{"compound": "Mg1 Pt1 Si1", "space_group": "Pnma, no. 62", "method": "DFT-r2SCAN", "current spin polarization (I_maj − I_min)/(I_maj + I_min) [%]": 0.0}
{"compound": "CaCu3V4O12", "space_group": "Im-3", "method": "DFT-r2SCAN", "current spin polarization (I_maj − I_min)/(I_maj + I_min) [%]": 100}
{"compound": "Ge6 La1 Y2", "space_group": "P-4m2, no. 115", "method": "DFT-r2SCAN", "current spin polarization (I_maj − I_min)/(I_maj + I_min) [%]": 0.0}
{"compound": "C3 S1 Ta6", "space_group": "R-3m, no. 166", "method": "r2SCAN+rVV10", "current spin polarization (I_maj − I_min)/(I_maj + I_min) [%]": 0.0}
{"compound": "Al3 Ga1 Nb2 Zr3", "space_group": "P6_3/mcm, no. 193", "method": "DFT-r2SCAN", "current spin polarization (I_maj − I_min)/(I_maj + I_min) [%]": 0.0}
{"compound": "Al1 Ge2 La2", "space_group": "Amm2, no. 38", "method": "DFT-r2SCAN", "current spin polarization (I_maj − I_min)/(I_maj + I_min) [%]": 12}
{"compound": "S3 Ta2", "space_group": "P-31m, no. 162", "method": "r2SCAN+rVV10", "current spin polarization (I_maj − I_min)/(I_maj + I_min) [%]": 0.0}
{"compound": "As1 Ca1 Fe2 N1", "space_group": "Cmcm, no. 63", "method": "DFT-PBEsol", "current spin polarization (I_maj − I_min)/(I_maj + I_min) [%]": 0.0}
{"compound": "Ba2 Bi1 O8 Pb2", "space_group": "C2/m, no. 12", "method": "DFT-r2SCAN", "current spin polarization (I_maj − I_min)/(I_maj + I_min) [%]": 0.0}